SevenNet-0+D3(BJ) (machine-learned potential) gives Hg4ZnS5 [I-4m2] a formation enthalpy of -0.32 eV per atom.
PBEsol predicts that Nb4CrN5(100) [I4/m, tetragonal] (6.9 Å thick) has a surface formation energy of 1.77 J/m^2.